## CH₃CO_ad → CH₂CO_ad + H_ad on IrSi (011) (Si-terminated, axes b < a < c)
rev-vdW-DF2 results
remark: not checked against measurements
reaction energy (each species adsorbed separately): 0.30 eV

## H-covered Ge(001)-2×1, reaction H* + H* → H2(g) (recombinative desorption) at neighbouring atoms of two dimers in one row (Ge-H and Ge-H), 2.56 nm² cell
r2SCAN+rVV10 results
remark: not checked against measurements
reaction energy (to the separated products): 1.65 eV
reaction energy (to the adsorbed products, before desorption): 1.60 eV
desorption energy of the gaseous product: 0.05 eV

## amorphous Al2O3, reaction Al-O + H2 → Al-H + H-O of one molecule with one Al-O bond, lowest found in a search over such bonds
r2SCAN on r2SCAN+rVV10 geometries results
remark: the same calculation in r2SCAN+rVV10 missed its lab check on reaction energies; a learned potential made the glass; the search is unsure in glasses with a metal; includes a lasting rearrangement of the glass
reaction energy (from the free gas and the empty glass, negative if favourable): 0.54 eV

## silicon (100) surface in the 2×1 reconstruction with one fluorine atom at each end of every dimer, etch step (*Si)SnF3 + F2(g) → *SiF + SnF4(g) (F2 breaking the last Sn-Si back bond; once the site has reacted with 2 F2; Sn in place of the reacting Si atom), 1.18 nm² cell
HSE06-D3(BJ)//r2SCAN+rVV10 results
remark: not checked against measurements; may include the relief of strain in an etched pit
reaction energy (from the separated reactants to the separated products): -5.44 eV

## the reaction RuOF2* → RuOF* + F* on Ru(0001)
optB88-vdW//rev-vdW-DF2 results
remark: this method puts whole depositions too far uphill
reaction energy (each species adsorbed separately): -0.19 eV

## amorphous Ta₂O₅ with 4.7×10¹⁴ OH/cm², reaction [C5H13O2Si]* + Ru(tmm)(CO)3 → [C5H13O2Si]Ru(tmm)(CO)2* + CO (Ru(tmm)(CO)3 = tricarbonyl(trimethylenemethane)ruthenium) at a full inhibitor layer of trimethoxy(propyl)silane (bound by Si(nPr)(OMe)3 + H* → SiC5H13O2* + CH4O; 1.6 per nm²), 1.27 nm² cell
HSE06-D3(BJ)//r2SCAN+rVV10 results
remark: not checked against measurements; one patch of a glass that a learned potential made; the slab has a lower form
reaction energy (from the separated reactants to the adsorbed products): 0.90 eV
reaction energy (from the separated reactants to the separated products): 1.08 eV

## clean (110) surface of molybdenum, reaction MoO2Cl2 → MoO2Cl* + Cl* at a full inhibitor layer of benzotriazole (bound by benzotriazole → C6H5N3*; 2.0 per nm²), less one molecule per cell,, 1.54 nm² cell
r2SCAN+rVV10 results
remark: not checked against measurements
reaction energy (from the separated reactants to the adsorbed products): -5.50 eV

## the reaction SiH2Br2* → SiHBr2* + H* on Si-terminated tetragonal MoSi2(112)
rev-vdW-DF2 results
remark: not checked against measurements
reaction energy (each species adsorbed separately): -1.19 eV

## NbCl₃(ads) → NbCl₂(ads) + Cl(ads) on Si-terminated NbSi₂(101̄2)
optB88-vdW//rev-vdW-DF2 results
remark: this method puts whole depositions too far uphill; the surface itself rearranges
reaction energy (each species adsorbed separately): -0.05 eV

## Ti(CH₃CH(CH₃)O)(NH₂)(ad) + H(ad) → Ti(NH₂)(ad) + CH₃CH(CH₃)OH(ad) (TiN(100) slab, N/Ti termination)
r2SCAN+rVV10//rev-vdW-DF2 results
remark: this method puts whole depositions too far uphill
reaction energy (each species adsorbed separately): 2.19 eV

## a-Si₃N₄ surface bearing 4.3 NH₂ groups and 4.3 NH groups per nm², reaction N-H* + Ru(tmm)(CO)3 → N-Ru(CO)3(tmm·H)* (Ru(tmm)(CO)3 = tricarbonyl(trimethylenemethane)ruthenium) at a full inhibitor layer of benzotriazole (bound by benzotriazole + NH2* → C6H4N3* + NH3; 3.4 per nm²), 1.16 nm² cell
ωB97M-V//r2SCAN+rVV10 results
remark: not checked against measurements; its edge-sharing tetrahedra may be unusually reactive; one patch of a glass that a learned potential made; the slab has a lower form
reaction energy (from the separated reactants to the adsorbed products): 1.53 eV

## a-MgAl₂O₄, reaction Al-O + H2O → Al-OH + H-O of one molecule with one Al-O bond, at one 1.91 Å bond picked as typical, with the attacked Al bonded to 6 O, and the leaving O to 3 Al and 1 Mg at angles of 91°, 95° and 166° to the bond
rev-vdW-DF2 on r2SCAN+rVV10 geometries results
remark: the same calculation in r2SCAN+rVV10 missed its lab check on reaction energies; a learned potential made the glass; other bonds change too; the search is unsure in glasses with a metal
reaction energy (from the free gas and the empty glass, negative if favourable): 0.05 eV

## NH₃* decomposition to NH₂* and H* on the (111) face of rhodium carrying 1.3 acetylacetonate groups per square nanometer, 1.57 nm² cell, acac: acetylacetonate
RPBE//rev-vdW-DF2 results
remark: not checked against measurements
reaction energy (each species adsorbed separately): 0.43 eV

## methylated a-SiO₂ slab modeling SiOCH, bearing 2.8 Si-CH₃ groups and 1.4 OH groups per nm², reaction O-H* + AsH3 → O-AsH2* + H2, 1.45 nm² cell
optB88-vdW//r2SCAN+rVV10 results
remark: not checked against measurements; one patch of a glass that a learned potential made; the slab may have a lower form
reaction energy (from the separated reactants to the adsorbed products): 0.06 eV
reaction energy (from the separated reactants to the separated products): 0.14 eV
desorption energy of the gaseous product: 0.08 eV

## the reaction CHC* → C2* + H* on Si-terminated C54-TiSi2(111)
r2SCAN+rVV10//rev-vdW-DF2 results
remark: not checked against measurements
reaction energy (each species adsorbed separately): 0.45 eV

## *WO(OH)Cl₂ → *WOCl₂ + *OH on the Si-terminated (112) facet of tetragonal-phase WSi₂
RPBE//rev-vdW-DF2 results
remark: this method puts whole depositions too far uphill; the surface itself rearranges
reaction energy (each species adsorbed separately): -0.81 eV